Calculated properties

Q: What does LDA give for sodium yttrium oxide (P6_3/mmc) (remark: without LO-TO splitting)?
A: The maximum zone-center phonon frequency (no LO-TO splitting) is 532 cm⁻¹.

Task: estimate the HSE06+D3(BJ) result for IO2F (Cc) (+2% biaxial strain in the (010) plane) (remark: doubtful: it relaxed to a cell whose proportions differ from the given one's by over 8%).
Answer: theoretical lowest direct band-gap energy E_dir 4.412 eV, E(ε) − E(0) 1.521 meV/atom and mean in-plane stress σ_∥ (positive = tensile) 0.708 GPa

Q: What does HSE06 give for Be2Cd3S3Te2 (R3m)?
A: The E_f is -0.61 eV per atom.

Q: What does AM05 give for Mn2GaGe (I4mm) (remark: doubtful: it includes the strain energy of another functional's geometry)?
A: The E_f is 0.12 eV per atom.